Simulation summary

Within PET-OMAD-S (machine-learned potential), ScInN2 [P4/mmm] is found to have a bulk modulus of 182 GPa.

Sc₃In₂Ga₃BAl₃N₁₂ [P3, no. 143] was studied in PBEsol, where its bulk modulus equals 174 GPa.